First-principles data

At the LDA level, a (10-10)-oriented ordered W$_{1.5}$Mo$_{1.5}$Al surface (R32) (8.1 Å thick layer) shows a work function of 4.24 eV.
According to SCAN, Br substituting for Se (next to 3 Bi) in a sheet of Ge2Bi2Se5 (20% Br) (remark: doubtful) has a work function of 4.41 eV.
According to PBEsol, the (001) surface of Au6Cu5 (Immm) (11.8 Å film) has a work function of 5.00 eV.
According to vdW-DF-C09, the (110) surface of MgZrRhIn (F-43m) (9.3 Å film) has a work function of 3.38 eV.